According to PBEsol ΔSCF on r²SCAN+rVV10 geometries, a C atom (bonded to H, N and 2 C; C-N 1.44 Å, C-C 1.52 Å) of intact adsorbed SiH3(NiPr2) on Ru(0001) (clean surface) (adsorbed at a surface density of 0.99 × 10¹⁴ per cm²) (remark: not checked against measurements; at best metastable, as a reacted form is lower) has a core-level C 1s binding-energy shift (relative to C bonded to H, N and 2 C in gaseous SiH3(NiPr2), after adding the adsorbate-free surface's work function) of -0.91 eV.
According to CCSD(T)//ωB97X-D3(BJ), the gas-phase dissociative ionization e⁻ + GeH(OH)3 → Ge(OH)3⁺ + H + 2 e⁻ (remark: not checked against measurements) has a thermochemical threshold E_th(0 K) of 11.22 eV.
At the LAK + Landauer transport level, the Ti-terminated C49 TiSi2(010) / 8 O atoms per nm² / Si2-terminated C49 TiSi2(010) junction (listed from the bottom up, close-packed rows parallel) (remark: the same calculation in r2SCAN missed its lab check on sharp joins of pure metals; an idealized interface; may not be converged; a lower structure may exist) shows a resistance-area product of 12.3 fΩ m², a mean electron reflection probability of 72.3 % and an area-normalized Landauer conductance of 0.05873 ×10¹⁵ S/m².
At the ωB97M-V/SMD//B3LYP-D4 level, the fourth transition state in the aqueous oxidation of the Si-Si bond of SiH(SiH3)F-SiH3 (a cluster model of silicon) by HO2⁻ (3 further explicit waters, etchant at 1 mol/L, multistep oxidation; at this point: Si-O forms, Si-Si breaks, O-O breaks and H transfer) shows a Si(central)–Si(leaving) Wiberg index of 0.69, a q_IAO(central Si) of 0.93 e and an IAO charge on the leaving Si of 0.28 e.
At the DD-r²SCAN level, Co substituting for Ga in β-Ga2O3 (lowest formation energy configuration for each q) (remark: the supercell may bias an open shell's anisotropy; not checked against measurements) shows a P_min (q = +1, E_F at VBM), lowest principal value of the elastic dipole tensor P_ij (P > 0 for expansion) of -6.5 eV, a middle principal elastic dipole moment at charge +1, Fermi level at VBM (sign convention: positive expands the crystal) of -5.9 eV and a highest principal component of the elastic dipole tensor, P_max (charge state +1, Fermi level at the valence band maximum, positive for expansion of the host) of -4.4 eV.
According to HSE06, wurtzite-structure Al0.67Sc0.33N with 4.17% of its cation sites occupied by La (zero stress, one Al30Sc16La2N48 special quasirandom structure (SQS)) (remark: the same calculation in r2SCAN+rVV10 missed its lab check) has an electromechanical coupling coefficient k_t² of 19.3 %.
According to transition-state theory on optB88-vdW//r²SCAN+rVV10, the reaction C4H10N* + H2O → BuNH2 + OH* at a full inhibitor layer of butylamine (bound by BuNH2 + OH* → C4H10N* + H2O; 4.2 per nm²) on amorphous HfO2 with 6.7 OH per nm² (1.19 nm² cell, gas at 10 Pa) (remark: r2SCAN+rVV10 missed its lab check on layers' densities and losses; a higher saddle may lie on the way; a lower path may exist; an unconfirmed saddle; one patch of a glass that a learned potential made; with estimated vibrations) has an Arrhenius activation energy of the reaction from the adsorbed state at 250 °C of 1.06 eV, a log10 k_fwd (k_fwd in s⁻¹, adsorbed reactant) at 250 °C of 5.5, a log10 of the reverse rate constant in s⁻¹ at 250 °C of 7.3 and a log10 of the reactive sticking coefficient at 250 °C of -4.4.
At the r²SCAN+rVV10 level, wurtzite-structure GaN with 50% of its cation sites occupied by Sc ((0001) film with ε_xx = ε_yy = -2% in the film plane, one Ga24Sc24N48 SQS supercell, all dipoles reversed together via the layered hexagonal structure) shows a V‡ per cation site of 22.96 Å^3, a ratio of lattice constants c/a at the transition state of 1.455 and a computed band gap (at the transition state) of 1.93 eV.
According to r²SCAN+rVV10, the reaction SiH2(g) + Cl* → SiH2Cl* (insertion in a surface bond) at a surface Si atom that is rebonded to a step on Si(001)-(2×1)-Cl surface with SB steps (rebonded) (slab model with a 4.73 nm² lateral cell) (remark: not checked against measurements; a structure isn't fully relaxed; other bonds change too; the product isn't quite the equation's) has an energy of the product relative to the separated reactants of -1.23 eV.
At the ωB97M-V/SMD//B3LYP-D4 level, HF2⁻ attack on a Ge(OH)3-OGe(OH)3 cluster representing GeO2 with Ge–O bond rupture in aqueous medium (1 M etchant, 3 more waters treated explicitly, associative channel) (remark: this method missed its lab check) shows an electronic energy of the product complex relative to the isolated reactants of -75.9 kJ/mol.
According to transition-state theory on rev-vdW-DF2//r²SCAN+rVV10, the reaction O-H* + HfCl4 → O-HfCl3* + HCl at a full inhibitor layer of (dimethylamino)trimethylsilane (bound by SiMe3(NMe2) + H* → SiC3H9* + C2H7N; 2.8 per nm²) on Cu2O(100) with 5.6 bridging OH/nm² (model of native copper oxide) (1.43 nm² slab cell, gas phase at 10 Pa) (remark: not checked against measurements; from a constrained structure, not a true saddle; the products lie above the transition state; with estimated vibrations) has a log10 k_fwd (k_fwd in s⁻¹, adsorbed reactant) at 250 °C of -0.7.
According to r²SCAN+rVV10, one H2 molecule in amorphous hydrogenated silicon carbide (a-SiC:H) containing 42 at.% hydrogen (Si40C44H60 model) (diffusion bottleneck in a single cell, Si12C12 ring, centred 1.54 Å from the closest atom of the pristine glass, closest contact H···H at 1.50 Å) (remark: the glass is a bond-switching model) has a length of the diffusive jump over the energy barrier of 4.4 Å, a greatest start-to-end displacement of an atom of the glass matrix in the activated hop of 0.3 Å, a single-hop migration barrier from the shallower site (coarser settings) of 0.64 eV and a diffusion barrier of that individual hop from its more stable site, with coarser settings of 0.87 eV.